Ra4RuO6 (I4/mmm) was studied in r2SCAN (remark: the magnetic order is undecided), where its largest site-resolved magnetic moment equals 1.16 Bohr magnetons, its spontaneous magnetization equals 0.12 T, its absolute value of the spin polarization at EF equals 91 % and its energetic preference for ferromagnetism over the lowest-lying alternative ordering equals 0.0 meV per magnetic atom.

Co₂Ni₂Cu (I4/mmm) was studied in r2SCAN, where its largest site-resolved magnetic moment equals 1.99 Bohr magnetons, its spontaneous magnetization equals 1.06 T, its absolute value of the spin polarization at EF equals 58 % and its energetic preference for ferromagnetism over the lowest-lying alternative ordering equals 6 meV per magnetic atom.

Within r2SCAN, Ni₂₉Al₅P₅ (Pmmm) (remark: the magnetic order is undecided) is found to have a largest site-resolved magnetic moment of 0.35 Bohr magnetons, a spontaneous magnetization of 0.04 T, an absolute value of the spin polarization at EF of 28 % and an energetic preference for ferromagnetism over the lowest-lying alternative ordering of -1 meV per magnetic atom.

Within r2SCAN, MnCo₂Si₂ (P-3m1) is found to have a largest site-resolved magnetic moment of 3.14 Bohr magnetons, a spontaneous magnetization of 0.00 T, an absolute value of the spin polarization at EF of 0.00 % and an energetic preference for ferromagnetism over the lowest-lying alternative ordering of -31 meV per magnetic atom.